DFT results

cubic gallium arsenide (GaAs) (F-43m, no. 216), Y on Ga's site at the antiphase boundary on (110), after sliding sideways from the ideal structure, charge 0, relative to its site in the bulk by PBEsol on rescaled r2SCAN geometries (VASP) (remark: not checked against measurements; the reference site may not be converged) → relative energy of the site adjacent to 1 Ga and 3 As atoms at a distance of 0.9 Å from the middle of the fault 0.407 eV, segregation energy at a site with 4 arsenic neighbours, 3.0 Å from the fault centre -0.174 eV
Si (Fd-3m), interstitial Cu at the extrinsic stacking fault on (111), charge +1, relative to its lowest site in the bulk by r2SCAN (VASP) (remark: not checked against measurements; the reference site may not be converged) → segregation energy at a site with 6 silicon neighbours, 0.0 Å from the fault centre 0.021 eV, segregation energy at a site with 4 silicon neighbours, 0.4 Å from the fault centre -0.048 eV, segregation energy at a site with 6 silicon neighbours, 1.7 Å from the fault centre 0.003 eV, lowest of 2 different relative site energies adjacent to 6 silicon atoms at a distance of 3.1 Å from the middle of the fault 0.035 eV, site energy at 3.1 Å from the fault center with 6 Si neighbors (higher of 2 distinct values) 0.221 eV, segregation energy at a site with 6 silicon neighbours, 4.6 Å from the fault centre 0.009 eV
hexagonal silicon carbide (SiC) (P63mc, no. 186), interstitial Cu at the single Shockley stacking fault (3,1) on (0001), 4H polytype, Zhdanov numbers counted towards the Si face, charge +1, relative to its lowest site in the bulk on the polar fault's lower-energy side by r2SCAN (VASP) (remark: not checked against measurements; uncertain by about 0.005 eV from the potential step across the fault) → relative energy of the site coordinated by 4 C, 0.3 Å from the fault centre towards the cation-terminated face 0.045 eV, site energy at 0.3 Å from the fault center toward the anion face, next to 4 Si and 6 C 1.631 eV, site energy at 2.2 Å from the fault center toward the anion face, next to 4 C 0.014 eV, site energy at 2.8 Å from the fault center toward the anion face, next to 4 Si and 6 C 1.641 eV, relative energy of the site coordinated by 3 C, 2.9 Å from the fault centre towards the cation-terminated face 0.379 eV, site energy at 4.7 Å from the fault center toward the anion face, next to 3 C 0.324 eV